{"compound": "Sb8Se9", "space_group": "R-3m", "system": "+1% biaxial strain in the (0001) plane", "method": "r²SCAN+D3(BJ)", "theoretical VBM–CBM gap [eV]": 0.00}
{"compound": "BaSiBi2", "space_group": "Cmcm", "method": "r²SCAN", "remark": "doubtful", "D(E) averaged from about 0.2 eV below to about 0.2 eV above EF [states/eV per atom]": 0.357}